With DFT-r2SCAN, we obtain for NaInO2 [R-3m, rhombohedral] (NSP calculation) a volume of 12.3 Å³ per atom.